First-principles data

Task: estimate the PBEsol on r2SCAN+rVV10 geometries result for an unsupported 6-cation-layer Hf0.5Zr0.5O2 (-111) slab cleaved from the monoclinic P21/c phase (Hf and Zr in alternate planes, with 2 H2O taken up on each face, doped with 1 Ge for Hf per 44 Å² cell, dopants in the outermost cation layer at the face with the higher vacuum level before doping) (remark: the same calculation in r2SCAN+rVV10 missed its lab check; includes a lasting rearrangement of the host).
Answer: E_seg of Ge from mid-film, negative = favorable -0.544 eV per Ge